Calculated properties

Compound & Symmetry & System & Method & Result \\
\hline
Ni3GeSe4 & I-42m, tetragonal & neutral selenium antisite on the germanium site, 32-atom cell & PBEsol & N(E) within ~0.4 eV of EF 0.735 states/eV per atom \\
MgYRh2Sn2 & C2/m & - & BEEF-vdW & N(E) within ~0.4 eV of EF 0.513 states/eV per atom \\
MgTiCu4 & P4/mmm & neutral Ti vacancy, 24-atom cell & r2SCAN & N(E) within ~0.4 eV of EF 0.471 states/eV per atom; spin polarisation of the electronic states near the Fermi level 10.80 %; maximum local spin moment 0.695 Bohr magnetons \\
Ni2Cu3AlIn4 & Cm, monoclinic & - & HISS & N(E) within ~0.4 eV of EF 0.232 states/eV per atom \\